Compound, Case, Method, Remark, Result
pristine Mo(110), "band of the Ti-Cl stretch of Cl bonded to Mo and Ti (one mode per cell) at the reacting site before the step TiCl3* → TiCl2* + Cl* (earlier: TiCl4 dissociates at its bond to Cl), 1.1 nm² cell", PBEsol, not checked against measurements, "infrared intensity I_⊥ (per cell, field perpendicular to the surface plane) 2.7 km/mol"
reaction of H2SO4 with In(OH)2(H2O)–OIn(OH)2(H2O) (model compound for In2O3) that cleaves the In–O linkage in aqueous solution, "3 further explicit waters, etchant at 1 mol/L, its parts already together, a path on which the metal first binds the new group", ωB97M-V/C-PCM//B3LYP-D4, "this method missed its lab check; includes the metal's uptake of water; the metal may hold too few waters; forms with a further bridge, which can be much lower, were left out", "G_rel of the reactant complex (RC) at 25 °C, with the infinitely separated reactants set to zero -155.2 kJ mol⁻¹; Gibbs free energy of the first transition state (In-O bond formation) relative to the separated reactants at 25 °C -147.8 kJ mol⁻¹; relative Gibbs energy ΔG of the intermediate (bond uncleaved, incoming non-water group bound to the metal, 25 °C, separated reactants as zero) -187.1 kJ mol⁻¹; Gibbs energy at 25 °C of the second transition state, where the indium–oxygen bond breaks, referenced to infinitely separated reactants -136.1 kJ mol⁻¹; relative Gibbs energy of the post-reaction complex (25 °C, separated reactants as zero) -151.9 kJ mol⁻¹"
HfO2 in the tetragonal P42/nmc phase with 6.25% yttrium and 6.25% niobium substitution on the cation sublattice, "clamped to the polar phase's (001) plane at -2% biaxial strain, in its own lowest orientation, one quasi-random Hf28Y2Nb2O64 cell", r²SCAN+rVV10, "this method missed its lab check; the tetragonal cell is distorted, and is tetragonal only on average", film energy relative to the polar orthorhombic phase (Pca2_1) film 35.2 meV per formula unit
"SiHI2 adsorbate on delta-Ni2Si(100) indexed with b < a < c, Ni termination, precovered with I at 5.7 nm⁻²", 1.05 nm² cell, rev-vdW-DF2, -, net Bader charge of the adsorbate 0.00 e; ΔΦ_ads 0.11 eV; highest-frequency harmonic mode of the adsorbate 2123 cm-1
reconstructed clean β-Si3N4(0001) surface after adsorption of 2.7 Cl/nm², "reaction Cl(g) → Cl(surface), 1.50 nm² cell", rev-vdW-DF2//r²SCAN+rVV10, "not checked against measurements; a rebuilt layer, which a real surface needn't reach; its edge-sharing tetrahedra may be unusually reactive", mean energy of reaction for building up this coverage from zero -3.52 eV
deprotonation of [B(C6H5O2)(OH)2] to [B(C6H4O2)(OH)2]⁻ and H⁺ in aqueous solution, "ligand, in any protonation state: catecholate", ωB97M-V/SMD//B3LYP-D4 with 12 explicit outer waters plus a DLPNO-CCSD(T) correction found without them, the same calculation in ωB97M-V/SMD missed its lab check; the method's mean absolute error on like measurements is 1.9 log units, pK_a at 25 °C 1.5
amorphous Al2O3 between TiN(001) electrodes with 5.2 more O per nm², added Al atom (bonded to 6 O at 1.89 to 2.11 Å; 2.1 Å into the amorphous Al2O3 from the electrode's outer plane) at Al on N's site (2.1 Å into the amorphous Al2O3 from the electrode's outer plane) in a stack, LAK ΔSCF on r²SCAN geometries, "atoms' shifts narrowly missed their lab check; one small model of the interface; the stack has a lower, rebuilt form; includes a wider rearrangement of the stack; atoms move off their sites; the oxide's binding energies are probably too high", "Al 2p XPS peak position in binding energy (E_F = 0, calibrated to one measured peak) 75.68 eV"
"SiO2(101) (α-cristobalite, 4.9 single silanols/nm²)", "band of the Si-O stretch of O bonded to Hf and Si (mixed with the Hf-O stretch of O bonded to Hf and Si; one mode per cell) at the reacting site after the step O-HfBr3* + H2S → O-HfBr2(SH)* + HBr (earlier: HfBr4 binds at O-H and loses Br as HBr), 1.6 nm² cell", HSE06-D3(BJ), not checked against measurements; the product may have lower forms, "infrared intensity I_⊥ (per cell, field perpendicular to the surface plane) 310 km/mol"